Simulation summary

PBEsol run on ScHfNi (001) surface [#62], 11.4 Å slab finished: work function = 3.15 eV
PET-OMat-S (machine-learned potential) run on MgCr₅Se₈ [#119], Cl atom occupying a Se lattice site (next to 4 Cr), sublattice concentration 1/16 finished: energy of substitution = -0.41 eV